First-principles data

* amorphous In-Ga-Zn oxide (In:Ga:Zn = 3:2:1), O atom (bonded to 1 In and 2 Ga at 1.78 to 2.09 Å), defect-free, quenched sample 8: r2SCAN with semicore states (remark: such values missed their lab check; a learned potential made the glass) quadrupole coupling C_Q of ¹⁷O 5.04 MHz
* clean m-HfO2(001), surface Hf atom (bonded to 5 O, and to F of the adsorbate; 0.9 Å below the adsorbate-free surface's top heavy atom; Hf-O 2.01 to 2.19 Å, Hf-adsorbate F 2.12 Å) beside reacted hexafluorobutadiene (split into C4F4 (on Hf and O) and 2 × F (on Hf)), θ = 0.95 nm⁻²: HSE06 ΔSCF on r2SCAN+rVV10 geometries (remark: its lab check passed, but had no case like this; the surface is metastable, as it has a lower form; its calibration, in a metal, may not carry over; other products may be lower; less sure for a transition metal in a compound) core-level Hf 4f7/2 binding energy (from the vacuum level of the adsorbate-free surface, calibrated to one measured line) 21.78 eV
* cubic rocksalt (B1) AlN with calcium and tin substituting 8.33% and 8.33% of the cations, respectively, 0 GPa, Al40Ca4Sn4N48 quasirandom supercell, single configuration: r2SCAN+rVV10 (remark: not checked against measurements) lattice constant a 4.170 Å
* the reaction SiH3CH3* → SiH2CH3* + H* on Ni/Si-terminated NiSi(111) precovered with 1.9 Me-amd per nm², 1.54 nm² cell, Me-amd: N,N'-dimethylacetamidinate: RPBE//rev-vdW-DF2 (remark: the search may have missed a lower arrangement of the layer) energy of the transition state relative to the gas-phase reactant 0.46 eV
* amorphous HfO2 on amorphous InGaZn4O7, O atom (bonded to 1 Zn at 1.99 Å and 3 In at 2.13 to 2.40 Å; 4.7 Å from the defect's centre; 4.4 Å into the amorphous InGaZn4O7 from the interface) at an O vacancy with added NH (charge 0; 1.2 Å into the amorphous InGaZn4O7 from the interface) in a stack: r2SCAN ΔSCF on HSE06 geometries (remark: atoms' shifts narrowly missed their lab check; one small model of the interface) core-level O 1s binding-energy shift (relative to the same atom without the defect) 0.06 eV
* freestanding HfO2 membrane with (-111) faces and 6 cation layers, derived from the monoclinic P21/c polymorph, 2×1 surface cell, unpassivated surfaces, 2 Y_Hf and 1 V_O per 87 Å² supercell, dopants in the central layers of the slab: PBEsol on r2SCAN+rVV10 geometries (remark: not checked against measurements) solution energy (taking up bixbyite Y2O3 and giving off monoclinic HfO2) 0.765 eV per Y, magnitude of the change on doping in the vacuum-level step 0.19 eV
* normal spinel magnesium aluminate, Pb replacing Mg: r2SCAN with HSE06 band edges (remark: such peaks were too low in GaN) emission peak if radiative (electron capture at charge +1) 2.78 eV
* As vacancy decorated with 2 F near the interface of Al2O3 on an As-terminated GaAs(001) substrate, 0.7 Å beneath the top (001) surface of GaAs, As-terminated, in contact with Al2O3, interface 1: r2SCAN meta-GGA (remark: one site in one model; includes a wider rearrangement of the stack; the defect moves or rebonds away from this site; not checked against measurements) passivation reaction energy (negative if exothermic) exchanging atoms with F2 molecules (Fermi level at mid-gap of GaAs) -10.59 eV, passivation reaction energy (negative if exothermic) from 2 HF, releasing H2 (Fermi level at mid-gap of GaAs) -4.96 eV
* chlorine substituting for oxygen in amorphous gallium zinc oxide with Ga:Zn = 1:5, in place of an O atom that had two Ga neighbors at 1.80 and 1.82 Å and one Zn neighbor at 1.96 Å: DD-PBE0 (remark: a learned potential made the glass; not checked against measurements; one site in one model; one of its charges may have a lower form; the ion has left its site, so it's more like an interstitial near a neutral vacancy; includes a lasting rearrangement of the glass) transition level below conduction band (+1/-1) -0.03 eV
* the aqueous cleavage of the Ge-O bond of Ge(OH)3-OSiH3 (a cluster model of SiGe's oxide) by H3PO4, 4 further explicit waters, etchant at 1 mol/L, an alternative to the lowest path found, associative path: ωB97M-V/C-PCM//B3LYP-D4 (remark: this method missed its lab check) Gibbs energy barrier at 25 °C (largest rise from the reactants or any minimum reached first) 71.5 kJ/mol
* F_O defect in a-In-Ga-Zn-O with a cation ratio of In:Ga:Zn = 1:2:1, site: O, original neighbors: Ga 1.84 Å, Ga 1.93 Å, In 2.10 Å, Zn 2.30 Å: DD-PBE0 (remark: a learned potential made the glass; not checked against measurements; one site in one model) Fermi level, counted upwards from the conduction band minimum, at which the ion takes two electrons and parts into a neutral O vacancy and a distant ion (charge +1) -0.18 eV
* OsAl (space group Pm-3m), Na diffusion via vacancies, substitutional on the Os site, paired with V_Os: optB86b-vdW on r2SCAN geometries (remark: not checked against measurements) solute-vacancy binding energy (positive if they attract) 0.37 eV
* bare 4H-SiC(11-20), etch step Cl2(g) → 2 Cl (each on 1 Si) (Cl2 breaking its Cl-Cl bond), 1.07 nm² cell: HSE06-D3(BJ)//r2SCAN+rVV10 (remark: not checked against measurements) adsorption energy before reaction (negative if bound) -0.60 eV
* cubic yttria (space group Ia-3), Ge replacing Y next to Hf replacing Y, charge -1, spin 1/2, on the Y site with 6 O at a mean 2.28 Å and the Y site with 6 O at a mean 2.28 Å, about C1 symmetry, nucleus: Ge with 2 O at 1.91 to 1.95 Å, part of the defect and with the most spin: DD-PBE0 on HSE06 geometries quadrupole coupling eQVzz/h of ⁷³Ge 47.8 MHz, net spin on the atom (in its Voronoi cell) 0.545 electrons
* Ni(CH3NC(CH3)NCH2)(Me-amd) adsorbed on Al-terminated NiAl(100), Me-amd: N,N'-dimethylacetamidinate: RPBE//rev-vdW-DF2 (remark: the same calculation in rev-vdW-DF2 missed its lab check; some starts fell apart, so it may be short-lived) formation energy (against Ni(s), CH4(g), NH3(g) and H2(g)) 8.20 eV
* HfZrO4 (space group Pc), Al on Hf's site next to W on Hf's site, an ordered alloy, in its lowest form at each charge: HSE06 hybrid DFT (remark: not checked against measurements) lowest principal value of the elastic dipole (positive if it expands the crystal) (charge +1, Fermi level at the valence band top) -17.4 eV, middle principal value of the elastic dipole (positive if it expands the crystal) (charge +1, Fermi level at the valence band top) -14.4 eV, highest principal value of the elastic dipole (positive if it expands the crystal) (charge +1, Fermi level at the valence band top) 0.1 eV
* Mo3Al (space group Pm-3n), Mg diffusion via vacancies, substitutional on the Mo site, paired with V_Mo: PBEsol on r2SCAN geometries (remark: not checked against measurements; an upper bound; activation energies built on it missed their lab check) migration barrier (along [010]) 3.85 eV, upper bound on the migration barrier (in all three dimensions) 4.14 eV, top of the highest hop in which the guest moves (above the lowest guest-vacancy pair) 2.47 eV
* a-In–Ga–Zn–O with cation ratio In:Ga:Zn = 5:1:6, In atom (bonded to 6 O; 3.15 Å from the defect) at interstitial H (charge -1; as H on metal; nearest metals Zn at 1.6 Å, In at 2.6 Å, Zn at 2.7 Å, Ga at 3.1 Å and Zn at 3.1 Å): r2SCAN meta-GGA (remark: such values missed their lab check, which had only other elements; a learned potential made the glass; usually not the lowest form at this charge; includes a lasting rearrangement of the glass) quadrupole coupling C_Q of ¹¹⁵In -173 MHz, field-gradient asymmetry η 0.66
* amorphous GeSe2, reaction Ge-Se + HCl → Ge-Cl + H-Se of one molecule with one Ge-Se bond, at one 2.36 Å bond picked as typical, with the attacked Ge bonded to 4 Se, and the leaving Se to 2 Ge at an angle of 102° to the bond: r2SCAN+rVV10 (remark: not checked against measurements; a learned potential made the glass) energy of the molecule beside the bond before it reacts (relative to the free gas and the empty glass) 0.44 eV
* bare Pt(111) substrate, ordered monolayer of the phosphonic acid C10H6F17O3P (R-PO(OH)2 → RPO3H* + ½ H2, R = 1H,1H,2H,2H-perfluorodecyl): optB88-vdW on rev-vdW-DF2 geometries (remark: this kind of calculation missed its lab check) packing density with the lowest energy per molecule (out of 2.5, 3 and 3.75) 3.00 molecules/nm²
* second intermediate in the aqueous cleavage of the Si-O bond of SiF3-OGa(OH)2(H2O) (a cluster model of a silicate of Ga) by H3PO4, 3 further explicit waters, etchant at 1 mol/L, associative path; at this point: adduct: B3LYP-D4/C-PCM Si-O distance (bond to the leaving group) 1.781 Å
* reaction Ru(Me-amd)2(CO)2* → Ru(Me-amd)(CO)2* + Me-amd* on Ru(10-15) precovered with 5.9 CH3 per nm², 1.69 nm² cell, Me-amd: N,N'-dimethylacetamidinate: harmonic transition-state theory on rev-vdW-DF2 (remark: this method missed its lab check on clean surfaces' barriers; the layer rearranges into a higher form than its reference, and a lower one may exist; the search may have missed a lower arrangement of the layer; may be too fast, as any rise to the separated fragments isn't counted) log10 of the forward rate constant in s⁻¹ (200 °C) 12.3, log10 of the forward rate constant in s⁻¹ (300 °C) 12.5, log10 of the forward rate constant in s⁻¹ (400 °C) 12.7, log10 of the reaction probability per collision from the gas (300 °C, if the layer doesn't block it) 0.0
* SrF2(111) facet, reaction Sr* + CO(g) → Sr(CO)* at a top Sr atom (originally bonded to 7 F), lateral cell area of 1.29 nm²: ωB97M-V//r2SCAN+rVV10 (remark: not checked against measurements) reaction energy of the ligand's uptake -0.21 eV
* initially bare rutile SnO2(110) surface at HF coverage of 0.8 nm⁻², lateral cell area of 1.29 nm²: r2SCAN+rVV10 (remark: from a provisional projection; sensitive to the slab's thickness) mean ICOHP of the intact back bonds to Sn before the modification (surface O bonded to 1 H of the added atoms) -6.07 eV, mean ICOHP of the intact back bonds to Sn after the modification (surface O bonded to 1 H of the added atoms) -4.13 eV
* amorphous In-Zn oxide (In:Zn = 1:1), Zn atom (bonded to 4 O at 1.98 to 2.08 Å), defect-free, quenched sample 5: r2SCAN with semicore states (remark: such values missed their lab check; a learned potential made the glass; the sign means little, as η is near 1) quadrupole coupling C_Q of ⁶⁷Zn 16.9 MHz
* Al3Hf (space group I4/mmm), freestanding 1.05-nm-diameter nanowire oriented along the [100] direction, D0₂₂ structure, 20 atoms per repeat, Al15Hf5: RPBE on rescaled r2SCAN geometries (remark: this method missed its lab check on elements' work functions; partly reconstructed from the ideal cut) work function 3.93 eV
* hexagonal La2O3 (space group P-3m1), Al on La's site next to Zr on La's site, charge -1, C1 symmetry, local vibrational mode: the 3rd highest of 4 found about its light atoms, mostly of atoms other than the defect's Al: r2SCAN meta-GGA (remark: its lab check passed, but had no case like this) harmonic wavenumber 660 cm-1
* initially bare tetragonal SrTiO3(001), SrO-ended, after replacing 7.4 O per nm² by S, lateral cell area of 1.21 nm²: r2SCAN+rVV10 (remark: a rebuilt layer, which a real surface needn't reach) mean Bader charge (added S bonded to 4 Sr and 1 Ti) -1.30 e, mean S-Ti bond length (added S bonded to 4 Sr and 1 Ti) 2.513 Å, mean S-Sr bond length (added S bonded to 4 Sr and 1 Ti) 2.823 Å
* C dangling bond (backed by three Si) with added SH near the interface of Al2O3 on 4H-SiC(0001), interface 2 (Al2O3 on the carbon face, (000-1), of 4H-SiC), 1.1 Å into the 4H-SiC: TASK (remark: one site in one model; a lower structure may be missing; the passivant doesn't stay bonded at the defect; the defect moves or rebonds away from this site; its depth differs with its charge; the same calculation in HSE06 missed its lab check) transition level above valence band of 4H-SiC (-1/-2) 2.44 eV
* splitting of the silicon model compound SiF3-SiH2OH at the Si-Si bond by the OH⁻ anion in water, 1 M etchant, 3 more waters treated explicitly, associative channel: PBE0-D3(BJ)/SMD//B3LYP-D4 (remark: this method missed its lab check; the change with temperature is unreliable) log10 of the Eyring rate per bond in s⁻¹ (80 °C, 1 mol/L of etchant) -2.7
* gaseous MoF5(NiPr2)⁺, doublet, cation of: (diisopropylamido)pentafluoromolybdenum: ωB97X-D3(BJ) (remark: the ion is at best metastable) largest F-Mo-N angle 175 degrees
* ordered Mg0.5Zn0.5O (space group Pmc21), As replacing Mg, ordered phase of the alloy: r2SCAN with HSE06 band edges (remark: an unsure finite-size correction) zero phonon line (hole capture at charge +2) 2.08 eV, relaxation energy (hole capture at charge +2) 1.56 eV, mean phonon energy (hole capture at charge +2) 65 meV, lower bound on the Huang Rhys factor (hole capture at charge +2) 24.1, classical barrier to nonradiative capture (hole capture at charge +2) 0.04 eV